Computed values

amorphous InGaZnO4 (cooled at 3 K/ps), O atom (bonded to 2 In, 1 Ga and 1 Zn; 3.27 Å from the defect) at interstitial H (charge +1; as a hydroxyl; nearest metals Ga at 2.5 Å, Ga at 2.6 Å, In at 2.6 Å, In at 2.7 Å and In at 2.7 Å) by DFT-r2SCAN (remark: not checked against measurements; a learned potential made the glass; without the cell's charged background, about 0.2 eV higher per unit of positive charge; with the core hole its sign may differ) => initial-state O 1s binding-energy shift (relative to its element's mean in the defect-free film) 0.54 eV, initial-state O 1s binding-energy shift (relative to the same atom without the defect) 0.06 eV